DFT results

Within HSE, CuAlTeS [I212121] is found to have an electronic dielectric constant of 6.72, a RI of 2.59, a birefringence Δn of 0.011, a below-bandgap Fresnel reflectance of 0.196 and an electronic contribution to the polarizability of 14.2 Å³ per formula unit. Within HSE06 + SOC, Ca3PbH2 [Cmcm] is found to have an undoped electrical conductivity over relaxation time along the a axis at 300 K of 0.0096 ×10¹⁸ per Ω m s, an undoped electrical conductivity over relaxation time along the a axis at 600 K of 0.28 ×10¹⁸ per Ω m s, an undoped electrical conductivity over relaxation time along the a axis at 900 K of 0.98 ×10¹⁸ per Ω m s, a relaxation-time-normalized electrical conductivity of the undoped crystal parallel to the b axis at 300 K of 0.0033 ×10¹⁸ per Ω m s, a relaxation-time-normalized electrical conductivity of the undoped crystal parallel to the b axis at 600 K of 0.11 ×10¹⁸ per Ω m s and a relaxation-time-normalized electrical conductivity of the undoped crystal parallel to the b axis at 900 K of 0.55 ×10¹⁸ per Ω m s. Within r2SCAN + SOC, negative charge carriers (e⁻) in monoclinic SnSr5Se6 [C2/m, No. 12] is found to have a thermoelectric power at 300 K and a carrier density of 1e+18 cm⁻³ of -496 μV/K, a thermoelectric power at 300 K and a carrier density of 1e+19 cm⁻³ of -300 μV/K, a thermoelectric power at 300 K and a carrier density of 1e+20 cm⁻³ of -125 μV/K and a thermoelectric power at 300 K and a carrier density of 1e+21 cm⁻³ of -27 μV/K. Hole-type charge carriers in monoclinic CdHg2Se3 [Cc, No. 9] was studied in r2SCAN + SOC (remark: The undoped crystal's own electrons and holes change the coefficient by 10 μV/K or more up to 10¹⁹ per cm³ at 300 K, up to 10²⁰ at 600 K and up to 10²⁰ at 900 K, and the second set's often at heavier doping and lower temperature too. Those values, of which some even have their sign reversed, hang on the gap, and on giving electrons and holes the same relaxation time. r2SCAN can close a real gap), where its thermoelectric power at 300 K and a carrier density of 1e+18 cm⁻³ equals -47 μV/K, its thermoelectric power at 300 K and a carrier density of 1e+19 cm⁻³ equals 150 μV/K, its thermoelectric power at 300 K and a carrier density of 1e+20 cm⁻³ equals 125 μV/K and its thermoelectric power at 300 K and a carrier density of 1e+21 cm⁻³ equals 51 μV/K.